Computed values

According to DFT (r2SCAN), BaLaGa4 (Immm) has an elastic constant C44 of 40.7 GPa, an elastic constant C55 of 36.6 GPa and an elastic constant C66 of 43.1 GPa.
At the DFT (r2SCAN) level, Cr4SnSe8 (F-43m) shows an elastic constant C11 of 73.6 GPa, an elastic constant C12 of 40.2 GPa and an elastic constant C44 of 30.9 GPa.
According to DFT (r2SCAN), Ca8CuN2 (C2/m) has an elastic constant C11 of 61.7 GPa, an elastic constant C12 of 13.3 GPa, an elastic constant C13 of 21.3 GPa, an elastic constant C22 of 69.2 GPa, an elastic constant C23 of 14.5 GPa and an elastic constant C33 of 58.9 GPa.
According to DFT (r2SCAN), Sc5NiIn4 (P4/mmm) has an elastic constant C11 of 119 GPa, an elastic constant C12 of 54.2 GPa, an elastic constant C13 of 62.0 GPa, an elastic constant C33 of 109 GPa, an elastic constant C44 of 58.1 GPa and an elastic constant C66 of 48.8 GPa.
According to DFT (r2SCAN), YMg2Co (P-1) has an elastic constant C24 of -4.5 GPa, an elastic constant C25 of -1.3 GPa, an elastic constant C26 of -4.0 GPa, an elastic constant C34 of 6.6 GPa, an elastic constant C35 of 0.0 GPa and an elastic constant C36 of -0.7 GPa.
According to r2SCAN+rVV10, KSnS4 (P21/c) has an elastic constant C44 of 14.5 GPa, an elastic constant C55 of 10.5 GPa, an elastic constant C66 of 17.1 GPa, an elastic constant C15 of 2.5 GPa, an elastic constant C25 of 4.5 GPa and an elastic constant C35 of 1.0 GPa.
According to r2SCAN+rVV10, ordered InSb0.125As0.875 (F-43m) has an elastic constant C11 of 80.9 GPa, an elastic constant C12 of 45.9 GPa and an elastic constant C44 of 36.6 GPa.
At the r2SCAN+rVV10 level, C2H4CdCl2N4 (P21/c) shows an elastic constant C46 of -4.2 GPa.
At the r2SCAN+rVV10 level, Rb2Si2S5 (C2/c) shows an elastic constant C46 of 0.4 GPa.
At the DFT (r2SCAN) level, TmPdAs (Pnma) shows an elastic constant C44 of 57.2 GPa, an elastic constant C55 of 53.1 GPa and an elastic constant C66 of 71.2 GPa.
According to r2SCAN+rVV10, C4H7K3O12P2 (P-1) has an elastic constant C24 of 0.4 GPa, an elastic constant C25 of -2.2 GPa, an elastic constant C26 of -5.3 GPa, an elastic constant C34 of 2.3 GPa, an elastic constant C35 of 7.0 GPa and an elastic constant C36 of -4.5 GPa.
According to r2SCAN+rVV10, CsBaNbS4 (P21/m) has an elastic constant C44 of 7.4 GPa, an elastic constant C55 of 9.6 GPa, an elastic constant C66 of 4.1 GPa, an elastic constant C15 of -11.2 GPa, an elastic constant C25 of -1.2 GPa and an elastic constant C35 of 0.2 GPa.
According to DFT (r2SCAN), Mg2Pt9Ag (P4/mmm) has an elastic constant C11 of 278 GPa, an elastic constant C12 of 176 GPa, an elastic constant C13 of 176 GPa, an elastic constant C33 of 280 GPa, an elastic constant C44 of 90.0 GPa and an elastic constant C66 of 97.5 GPa.
At the r2SCAN+U level, Ba3NiTa2O9 (barium nickel tantalate) (P-3m1) shows an elastic constant C11 of 278 GPa, an elastic constant C12 of 95.6 GPa, an elastic constant C13 of 86.8 GPa, an elastic constant C33 of 291 GPa, an elastic constant C44 of 78.0 GPa and an elastic constant C14 of 11.9 GPa.
At the r2SCAN+rVV10 level, Zr3TaS8 (R-3m) shows an elastic constant C11 of 147 GPa, an elastic constant C12 of 32.1 GPa, an elastic constant C13 of 11.5 GPa, an elastic constant C33 of 38.3 GPa, an elastic constant C44 of 6.1 GPa and an elastic constant C14 of 1.1 GPa.
At the r2SCAN+rVV10 level, ordered CdSe0.75S0.25 (Pmn21) shows an elastic constant C11 of 76.1 GPa, an elastic constant C12 of 49.0 GPa, an elastic constant C13 of 42.0 GPa, an elastic constant C22 of 76.1 GPa, an elastic constant C23 of 42.0 GPa and an elastic constant C33 of 86.0 GPa.